compound  space group  method  net magnetic moment μ [Bohr magnetons per atom]
Ba$_2$TiS$_4$  Pnma  DFT-r2SCAN  0.00